Computed values

When In5GaAs2Bi4 in C2 is calculated with DFT-PBEsol, the volume is 33.3 Å³ per atom. We ran DFT-PBEsol on Ge3PtSr in #107 (under 5 GPa) and found that its volume is 19.3 Å³ per atom.